formula & symmetry & theory & remark & result \\
\hline
AsGa2In3P4 & I-4m2, No. 119 & PET-OMAD-S+D3(BJ) (machine-learned potential) & - & lowest optical-branch frequency at the BZ center (negative for an imaginary mode) 44.05 cm-1 \\
AlIn4Ti5 & P4/mmm, No. 123 & MACE-MPA-0 (machine-learned potential) & - & lowest optical-branch frequency at the BZ center (negative for an imaginary mode) 50.76 cm-1 \\
CoRhTa4 & F-43m, No. 216 & DFT-HSE06 & not the ground state; doubtful & lowest optical-branch frequency at the BZ center (negative for an imaginary mode) -37.73 cm-1 \\
As6NbO12 & R-3, No. 148 & SevenNet-l3i5 (machine-learned potential) & - & lowest optical-branch frequency at the BZ center (negative for an imaginary mode) 46.48 cm-1 \\
Ca2CoRuSn4 & Amm2, No. 38 & MACE-MPA-0 (machine-learned potential) & - & lowest optical-branch frequency at the BZ center (negative for an imaginary mode) 66.38 cm-1 \\
AlInSe6Zn3 & R3, No. 146 & DFT-PBEsol & - & lowest optical-branch frequency at the BZ center (negative for an imaginary mode) 48.89 cm-1; photon energy at which the absorption coefficient reaches 10 μm⁻¹ 2.755 eV; reflectance R at λ = 589 nm 26.63 %; refractive index n (λ = 589 nm) 3.120; extinction coefficient at 589 nm 0.184; refractive index n (λ = 193 nm) 1.982 \\
AuCuPd6 & P4/mmm, No. 123 & DFT-PBEsol & - & lowest optical-branch frequency at the BZ center (negative for an imaginary mode) 97.20 cm-1 \\
Ce2CoNiN & P4/mmm & DFT-PBEsol & - & lowest optical-branch frequency at the BZ center (negative for an imaginary mode) -63.23 cm-1 \\